{"compound": "AgNiAsBr", "space_group": "No. 160", "system": "6 GPa", "method": "PBE+SOC", "density of states within about 0.2 eV of the Fermi level [states/eV per atom]": 0.603, "mean Fermi velocity [10⁵ m/s]": 3.492}